- amorphous form of InGaZnO₄, Zn atom (bonded to 4 O; 3.99 Å from the defect) at an O vacancy holding one H (charge +1; as H on metal; the missing O was bonded to 3 In and 1 Zn; nearest metals Zn at 2.1 Å, In at 2.1 Å, In at 2.6 Å, In at 2.8 Å and Ga at 3.0 Å): HSE06 on r2SCAN geometries (remark: such values missed their lab check; a learned potential made the glass; the structure isn't a minimum in HSE06; the sign means little, as η is near 1) ⁶⁷Zn NQCC (C_Q) -26.9 MHz